DFT results

At the r2SCAN level, cubic Pb3SnPt12 (Im-3m, cubic) shows a density ρ of 18.81 g/cm³, an average nearest-neighbor distance of 2.861 angstrom, a unit cell dimension a of 8.163 angstrom, an avg. distance from Sn to its 12 NNs of 2.855 angstrom and an avg. distance from Pb to its 12 NNs of 2.897 angstrom.
According to r2SCAN, neutral antisite selenium on the tellurium sublattice (SeTe) (site 1 of 3) in monoclinic Pb4SeTe3 (Pm, monoclinic) (32-atom host supercell, chemical potentials taken from the elemental phases) has a formation enthalpy of -0.23 eV.
According to PBEsol, the tetragonal AgYS2 (001) surface (P-421m, tetragonal) (12.2 Å thick film) has an ionization potential (IP) of 5.48 eV.
At the PET-OMat-S (machine-learned potential) level, orthorhombic Ga2InAsSb2 (Imm2, orthorhombic) shows a formation energy per atom of -0.18 eV atom⁻¹.
At the PBEsol+DMFT level, tetragonal NbF4 (I4/mmm, tetragonal) shows a maximum PM-phase persistent d-shell moment of 0.944 μ_B and a largest instantaneous d-shell magnetic moment of 1.354 μ_B.
At the EAM (force field) level, tetragonal Cu4Pd4Pt (I4/mmm, tetragonal) shows a shear modulus (VRH average) of 47.06 GPa, a polycrystalline Young's modulus (Hill) of 128.0 GPa, an elastic stiffness constant C11 of 237.8 GPa, an elastic stiffness constant C12 of 86.75 GPa, an elastic stiffness constant C13 of 135.5 GPa and an elastic stiffness constant C33 of 180.3 GPa.
At the r2SCAN level, substitutional nickel on the iron site (NiFe) in tetragonal Pt3Fe (P4/mmm, tetragonal) (1 in every 8 substituted) shows a spin polarisation in the vicinity of the Fermi level of 5.52 % and a maximum site-projected spin moment of 3.614 μ_B.
At the HSE06 level, substitutional antimony on the arsenic site (SbAs) (site 2 of 3) in rhombohedral Ga6InAs7 (R3, rhombohedral) (1 in every 14 substituted) (remark: doubtful: it includes the strain energy of another functional's geometry) shows an energy of substitution of 0.67 eV.
At the HSE06 level, hexagonal Cd12GdLa3 (P-6m2, hexagonal) shows a calculated band gap E_g of 0.00 eV.
According to PBEsol, rhombohedral LuKO2 (R-3m, rhombohedral) has a volume of 15.0 Å^3/atom.
According to HSE06, orthorhombic Ru6TiSc5 (Cmmm, orthorhombic) has an electronic density of states near the Fermi level (within about 0.4 eV) of 0.499 states/eV per atom.
According to HSE06, the (110) surface of Ba2V2O7 (C2/m) (12.3 Å film) has an average nearest-neighbor distance of 1.850 angstrom, a distance between the top and bottom atomic planes of the slab of 10.21 angstrom and a minimum atomic pair distance r_min of 1.660 angstrom.
At the r²SCAN+rVV10 level, a 2D form of rhombohedral CdBr2 (R-3m, rhombohedral) (3-layer-thick film) shows a cleavage energy E_cl of 0.21 J/m^2.
At the r2SCAN level, orthorhombic Zr8Se3S (Imm2, orthorhombic) shows an avg. distance from Se to its 6 NNs of 2.759 angstrom.
At the PBEsol level, the monoclinic Ga2In4Sr3 (010) surface (C2/m, monoclinic) (4.9 Å thick film) shows an electronic density of states near the Fermi level (within about 0.2 eV) of 0.720 states/eV per atom.
At the PBEsol level, substitutional gallium on the boron site (Ga_B) in hexagonal V5BGe3 (P63/mcm, hexagonal) (1 in every 4 substituted) shows an energy of substitution of 1.99 eV.
According to HSE12, cubic AlWTi2 (Fm-3m, cubic) has an electronic density of states near the Fermi level (within about 0.2 eV) of 0.491 states/eV per atom and an avg. Fermi velocity v_F of 4.077 10⁵ m/s.
At the HSE06 level, Rb2PdBr2ClI (Amm2) shows a formation energy per atom of -1.39 eV atom⁻¹.
At the r2SCAN level, substitutional cobalt on the iron site (CoFe) in cubic Fe4NbTi (F-43m, cubic) (1 in every 16 substituted) (remark: doubtful) shows a unit cell dimension a of 6.849 angstrom, a ⟨d⟩ from the doped site to its 6 NNs of 2.410 angstrom and a lattice volume change on a per-atom basis of -0.304 %.
At the HSEsol level, the (100) surface of Ca3HfZr2N6 (C2/m) (21.1 Å film) shows a calculated E_g^dir of 1.383 eV.
According to MACE-MPA-0 (machine-learned potential), rhombohedral Ti3Sc5N8 (R-3m, rhombohedral) has a B_0 of 225 GPa.
At the r2SCAN level, neutral antisite indium on the gallium sublattice (InGa) (site 1 of 3) in monoclinic AlGa3In4As8 (Pm, monoclinic) (periodic cell with 32 atoms) shows a mean outward relaxation of the nearest neighbours around the defect of 0.140 angstrom and a largest displacement of a host atom of 0.156 angstrom.
According to HSE06, the orthorhombic ZnSr (001) surface (Pnma, orthorhombic) (15.5 Å thick film) has a calculated band gap E_g of 0.00 eV.
At the LDA level, the MoSi2-type Al2Os (101) surface (8.9 Å thick film) shows an E_surf of 2.71 J/m^2.
According to r2SCAN, the hexagonal RuY3Ba (10-10) surface (P63/mmc, hexagonal) (13.4 Å thick film) has an average nearest-neighbor distance of 2.939 angstrom, a distance between the top and bottom atomic planes of the slab of 12.26 angstrom and a minimum atomic pair distance r_min of 2.646 angstrom.
According to r2SCAN, Ti5Te4 (I4/m) has a unit cell dimension a of 10.19 angstrom and a lattice parameter c of 3.762 angstrom. Experimentally, it has a = 10.16, c = 3.77 Å (Te4Ti5 type).
At the PBEsol level, the (11-20) surface of LiBa2AgP2 (P-6m2) (6.7 Å film) shows a CBM depth below vacuum of 2.43 eV.
At the rev-vdW-DF2 level, a thin film exposing the (001) face of Au2Sr3Ge2 (≈14-Å-thick layer, indices in the ordered crystal's lattice basis) shows an electronic density of states near the Fermi level (within about 0.2 eV) of 0.850 states/eV per atom.
According to PBEsol+SOC, As substituting for Te in Na3TeH (P63/mmc) (1 in 6) has a M_tot per cell of 0.971 μ_B, a maximum site-projected spin moment of 0.278 μ_B and a maximum magnitude of the site-projected orbital moment of 0.067 μ_B.
At the HSE06 level, body-centered cubic Ta shows a B_0 of 203 GPa. In experiments on it, the bulk modulus is 190 GPa (adiabatic).
At the HSE06 level, double perovskite OsCuSr2O6 shows a net spin moment of 0.30 Bohr magnetons per atom.
At the PET-OMAD-S (machine-learned potential) level, a neutral La vacancy in La2Ir3PdSi4 (P-4m2) (30-atom cell, from the pure elements) shows a formation enthalpy of 4.03 eV.